Calculated properties

HSE06 predicts that a (11-20) slab of Nb3WC4 (R-3m) (slab thickness = 6.3 Å) (remark: doubtful: it includes the strain energy of another functional's geometry) has a surface energy γ of 3.07 J m⁻².
LAK gives the (010) surface of Ca2PF (Pmmn) (8.5 Å film) (remark: doubtful: it includes the strain energy of another functional's geometry) a surface energy γ of 0.86 J m⁻².
LDA gives a (001) slab of Mo4AlS8 (I-4m2) (slab thickness = 4.8 Å) (remark: doubtful: it includes the strain energy of another functional's geometry) a surface energy γ of 0.75 J m⁻².
optB88-vdW gives a (11-20) slab of Ta2CN (P-6m2) (slab thickness = 4.5 Å) (remark: doubtful: it includes the strain energy of another functional's geometry) a surface energy γ of 3.17 J m⁻².